{"compound": "non-crystalline Al2O3 carrying 7.2 fluorine atoms per nm² of surface", "system": "surface Al atom (bonded to 2 F and O, and to 2 F of the adsorbate; 0.9 Å below the adsorbate-free surface's top heavy atom) beside reacted NF3 (split into NO (with O from the slab, with no bond to the surface) and 3 × F (on Al)), at a coverage of 0.90/nm²", "method": "HSE06 ΔSCF on r2SCAN+rVV10 geometries", "remark": "its lab check passed, but had no case like this; one small patch, and a learned potential made the glass; the surface is metastable, as it has a lower form; other products may be lower", "core-level Al 2p3/2 binding-energy shift (relative to the substrate's own line) [eV]": 0.85}